Calculated properties

PBEsol predicts that ordered Mg<sub>0.375</sub>Hg<sub>0.125</sub>Zn<sub>0.5</sub>Se [P3m1, no. 156] has a volume of 24.6 A^3/atom. HSE06 predicts that CrAu3 [Pm-3m] (spins up-up-down) has an electronic DOS in a window of about ±0.4 eV centered on the Fermi energy of 0.252 states/eV per atom, a degree of spin polarisation around E<sub>F</sub> of 1.67 %, a largest single-site spin moment (m<sub>max</sub>) of 4.017 Bohr magnetons and a ΔE relative to the FM-initialised state of 51.11 meV per Cr atom.